Calculated properties

[r2SCAN meta-GGA] Rh6VO4(PO4)5 (space group Amm2): shear modulus G = 76 GPa, Young's modulus = 192 GPa
[r2SCAN meta-GGA] Ta₄CoGe (tantalum cobalt germanide) (space group P4/mcc, no. 124): shear modulus G = 130 GPa, Young's modulus = 327 GPa
[r2SCAN+rVV10] gallium(III) sulfide (space group Imm2, no. 44): shear modulus G = 26 GPa, Young's modulus = 65 GPa
[r2SCAN meta-GGA] MgBe₇O₈ (magnesium beryllium oxide) (space group P3m1, no. 156): shear modulus G = 126 GPa, Young's modulus = 313 GPa